According to rev-vdW-DF2, Ge2Cu3ZnO6 (space group P4mm) (on the lattice of Ge2Sn3ZnO6) has a density of states within about 0.4 eV of the Fermi level of 0.279 states/eV per atom and a spin polarisation near the Fermi level of -6.83 %. According to PET-OMAD-S (machine-learned potential), Sc3ZrIn2C2 (space group P-3m1, #164) has a volume of 18.0 Å³ per atom. According to r2SCAN+D4, C8H4P2 (space group P2_1/c, #14) has a hole mass (harmonic mean over directions) of 1.599 m_e. At the AM05 level, B2CS (space group I-42d, #122) (remark: doubtful: it includes the strain energy of another functional's geometry) shows a formation energy of -0.19 eV per atom.